DFT results

At the r2SCAN+rVV10 level, aniline adsorbed on Ge(100)-(2×1), with one OH and one H on each dimer, and every OH on the same side of the row (intact molecule, surface coverage 0.78 nm^-2) (remark: not checked against measurements) shows an electronic adsorption energy ΔE_ads, exothermic negative of -0.79 eV.
According to RPBE-D3//r2SCAN+rVV10, CF3COOH adsorbate on a fluorinated α-Al2O3(0001) slab, 15.3 bridging F atoms/nm² (intact molecule, surface coverage 0.73 nm^-2) (remark: not checked against measurements) has an electronic adsorption energy ΔE_ads, exothermic negative of -0.25 eV.
At the rev-vdW-DF2//r2SCAN+rVV10 level, MoF6 on bare TiO2 anatase (101) (intact molecule, surface coverage 0.86 nm^-2) (remark: not checked against measurements; at best metastable, as a reacted form is lower in r2SCAN+rVV10) shows an electronic adsorption energy ΔE_ads, exothermic negative of -0.25 eV.
At the ωB97M-V//r2SCAN+rVV10 level, HNMe2 adsorbed on amorphous InGaZnO4 with 6.9 OH per nm² (coverage 0.86 per nm², intact) (remark: not checked against measurements; one small patch, and a learned potential made the glass; the surface is metastable, as it has a lower form) shows an electronic adsorption energy ΔE_ads, exothermic negative of -1.25 eV.
At the RPBE//rev-vdW-DF2 level, adsorbed BHF2 on Mo(321) (remark: the same calculation in rev-vdW-DF2 missed its lab check) shows an adsorbate binding energy (negative = attractive) of -0.52 eV and a formation energy relative to HF(g), BH3(g) and H2(g) of -3.24 eV.
According to optB88-vdW, SiH2(NHtBu)2 adsorbed on bare C54-TiSi2(001) (intact molecule, surface coverage 0.64 nm^-2) (remark: not checked against measurements; the slab relaxes otherwise than in r2SCAN+rVV10; the thin slab distorts; the surface is metastable, as it has a lower form; at best metastable, as a reacted form is lower in r2SCAN+rVV10) has an electronic adsorption energy ΔE_ads, exothermic negative of -1.69 eV.
At the RPA@PBEsol//r2SCAN+rVV10 level, RuO4 on bare low-quartz SiO2(0001) with siloxane bridges (intact molecule, surface coverage 0.70 nm^-2) (remark: not checked against measurements) shows an electronic adsorption energy ΔE_ads, exothermic negative of -0.26 eV.
According to r2SCAN+rVV10, atomic O adsorbed on Si0.5Ge0.5(100)-(2×1), with one H on each dimer atom (adsorbate surface density 0.82 × 10¹⁸ m⁻²) (remark: not checked against measurements; one random arrangement of the alloy; a bond of the surface opens) has an electronic adsorption energy ΔE_ads, exothermic negative of -6.43 eV and an adsorption energy relative to ½ O2 of -3.59 eV.
At the rev-vdW-DF2 level, Ti(OiPr)4 adsorbed on Ru(0001), with a quarter layer of O in hcp hollows (2×2) (intact molecule, surface coverage 0.57 nm^-2) (remark: not checked against measurements) shows an electronic adsorption energy ΔE_ads, exothermic negative of -2.08 eV.
According to rev-vdW-DF2, AlH3(N(CH3)3) adsorbed on Al-terminated RuAl(100) precovered with 14.9 Al per nm² (surface cell area 1.07 nm²) (remark: this method missed its lab check on clean surfaces; a bond is so stretched that an adsorbate may be little more than its pieces; an adsorbed state may be short-lived; the layer is metastable) has an adsorbate binding energy (negative = attractive) of -1.06 eV and an adsorption energy difference from the bare surface (positive if weaker) of 1.05 eV.
According to rev-vdW-DF2, BH2OC(CF3)(CHC(CF3)(O)) on the (211) surface of iridium (remark: this method missed its lab check; a bond is so stretched that an adsorbate may be little more than its pieces; some starts fell apart, so it may be short-lived) has an adsorbate binding energy (negative = attractive) of -2.74 eV and a formation energy referenced to gas-phase BH3, H2O, CH4, HF and H2 of 5.44 eV.
At the rev-vdW-DF2 level, SiBr2 adsorbed on Si-terminated Mo3Si(110) (remark: this method missed its lab check; some starts fell apart, so it may be short-lived) shows an adsorbate binding energy (negative = attractive) of -2.52 eV and a formation energy relative to HBr(g), SiH4(g) and H2(g) of -2.74 eV.
At the HSE06-D3//r2SCAN+rVV10 level, acetone adsorbed on Si(100)-(2×1), with one Cl on each dimer atom (intact molecule, surface coverage 0.85 nm^-2) (remark: not checked against measurements; at best metastable, as a reacted form is lower in r2SCAN+rVV10) shows an electronic adsorption energy ΔE_ads, exothermic negative of -0.27 eV.
At the RPBE//rev-vdW-DF2 level, CH4 on Hf/N-terminated HfN(100) (remark: the same calculation in rev-vdW-DF2 missed its lab check; the program warned about an electronic state) shows an adsorbate binding energy (negative = attractive) of 0.14 eV.
At the r2SCAN+rVV10 level, SiH2Cl2 adsorption on GaN(0001) covered by NH2 on 0.75 and NH3 on 0.25 of the top Ga atoms (intact molecule, surface coverage 0.95 nm^-2) (remark: not checked against measurements; the slab has an unscreened polarization field) shows an electronic adsorption energy ΔE_ads, exothermic negative of -0.38 eV.
At the optB88-vdW//rev-vdW-DF2 level, AlF/γ-TiAl(110) (Al-terminated) (remark: the same calculation in rev-vdW-DF2 missed its lab check) shows an adsorbate binding energy (negative = attractive) of -2.02 eV and a ΔE_f (vs. Al(s), HF(g), H2(g)) of -2.18 eV.